Formula & System & Method & Remark & ²H quadrupole coupling constant C_Q [MHz] & η (EFG) \\
\hline
amorphous InGaZnO4 of low density (5.24 g/cm³) & H atom (of a hydroxyl; nearest O at 0.970 and 2.13 Å; its O has Zn at 2.12 Å (which has 4 O), In at 2.25 Å (5 O), In at 2.40 Å (6 O)) at interstitial H (charge +1; as a hydroxyl; nearest metals In at 2.8 Å, Zn at 2.9 Å, In at 3.0 Å, Zn at 3.0 Å and In at 3.1 Å) & LAK on r2SCAN geometries & such values missed their lab check, which had only other elements; a learned potential made the glass; includes a lasting rearrangement of the glass & 0.284 & 0.01 \\
amorphous In-Zn oxide (In:Zn = 1:1) & H atom (of a hydroxyl; nearest O at 1.010 and 1.59 Å; its O has Zn at 1.99 Å (which has 4 O), In at 2.19 Å (4 O), In at 2.35 Å (6 O)) at an O vacancy holding two H (charge +2; as one H on metal and a hydroxyl; the missing O was bonded to 2 In and 1 Zn; nearest metals Zn at 1.9 Å, In at 2.0 Å, In at 2.3 Å, In at 3.2 Å and In at 3.4 Å) & LAK on r2SCAN geometries & such values missed their lab check, which had only other elements; a learned potential made the glass & 0.163 & 0.05 \\
amorphous In-Ga-Zn oxide (In:Ga:Zn = 3:1:2) & H atom (neighbours Ga at 1.59 Å (which has 3 O), In at 2.03 Å (4 O); nearest O at 2.55 and 2.80 Å) at an O vacancy holding one H (charge +1; as H on metal; the missing O was bonded to 1 In, 1 Ga and 2 Zn; nearest metals Ga at 1.7 Å, In at 2.2 Å, Zn at 2.9 Å, Zn at 3.0 Å and Zn at 3.0 Å) & HSE06 on r2SCAN geometries & such values missed their lab check, which had only other elements; a learned potential made the glass; includes a lasting rearrangement of the glass & 0.070 & 0.41 \\